DFT results

According to PBE, vanadium incorporated on the Hf sublattice in HfGeO4 (C2/c) (1 in every 4 substituted) has a largest atomic spin magnetic moment of 0.879 Bohr magnetons. According to MACE-MPA-0 (machine-learned potential), TaSiC2 (P63mc) has a VRH shear modulus G of 55.70 GPa, a Young's modulus (Voigt–Reuss–Hill average) of 150.0 GPa, an elastic stiffness constant C11 of 267.5 GPa, an elastic stiffness constant C12 of 115.3 GPa, an elastic stiffness constant C13 of 117.5 GPa and an elastic stiffness constant C33 of 234.2 GPa. According to vdW-DF2, Bi incorporated on the Se sublattice (Bi_Se) (site 4 of 5) in a sheet of Sn3SSe5 (1 in every 15 substituted) (remark: doubtful: the moment doesn't fit the electron count, so bands are partly filled on this k-mesh) has a total magnetic moment per cell of 0.777 Bohr magnetons and a largest atomic spin magnetic moment of 0.216 Bohr magnetons. Experiment gives BN (cubic, F-43m) an electron affinity of -0.3 eV. According to LDA, a sheet of r-BN (R3m) (2 layers) (remark: doubtful) has an electron affinity (EA) of 1.82 eV. According to PBE0@PBE, a (001)-oriented film of SrS (approximately 12 Å thick, with Mg on the outermost Sr sites) has a computed smallest valence-to-conduction band gap at the same k-point of 3.458 eV. According to PBEsol, Ga2S2Se (Cc) has an atomic volume of 22.5 Å3/atom. According to PBEsol, In incorporated on the Sn sublattice (In_Sn) in SnTe (I4/mmm) ((001)-oriented, in-plane biaxial strain of +1%, 1 of 16 sites doped) has a unit-cell edge length a of 4.485 Å, a unit cell dimension c of 6.277 Å, a mean distance between the dopant and its 6 nearest neighbours of 3.189 Å and a relative change in mean atomic volume of 0.110 %. In the lab, undoped BiOBr (P4/nmm) shows a band gap of 2.8 eV. At the rev-vdW-DF2 level, a neutral Bi vacancy in tetragonal BiOBr (P4/nmm) (24-atom cell) shows a computed maximum gap around the Fermi energy of 2.322 eV and a computed highest occupied to lowest unoccupied eigenvalue gap of 0.000 eV. According to PBE, a (110) slab of MoSi2-type Hf2Cu (slab thickness = 4.4 Å) has a vacuum work function of 4.09 eV. According to rev-vdW-DF2, a neutral Se vacancy (V_Se) (next to 3 Nb) in NbWSe4 (P-6m2) (supercell of 24 atoms) has an average nearest-neighbor outward relaxation at the defect site of 0.171 Å and a maximum host-atom displacement of 0.320 Å. According to r²SCAN, Mg substituting for In in ScInSi2O7 (C2) (1 in 4) has a total magnetic moment per cell of 1 Bohr magnetons and a largest atomic spin magnetic moment of 0.149 Bohr magnetons. At the PBEsol level, P substituting for O (site 2 of 4) in BaSrTi2O6 (P4mm) (1 in 24) (remark: doubtful: it includes the strain energy of another functional's geometry) shows a substitution energy E_sub of 8.00 eV. At the r²SCAN level, N substituting for O (site 1 of 8) in MgZnO2 (P3m1) (12.5% N) (remark: doubtful: the moment doesn't fit the electron count, so bands are partly filled on this k-mesh) shows a total magnetic moment per cell of 0.744 Bohr magnetons and a largest atomic spin magnetic moment of 0.429 Bohr magnetons. At the HSE06 level, a (110) slab of LiH (Fm-3m) (slab thickness = 8.5 Å) shows a computed bandgap of 4.24 eV. According to PET-OMat-S (machine-learned potential), a (10-11) slab of NbCo6Ge6 (P6/mmm) (slab thickness = 11.2 Å) has an E_surf of 1.42 J m-2. At the PBEsol level, a (010) slab of TaVO5 (P2_1/m) (slab thickness = 3.7 Å) shows a mean NN distance of 1.766 Å, a film thickness measured between the outermost atomic centers of 2.206 Å and a minimum atomic pair distance r_min of 1.630 Å.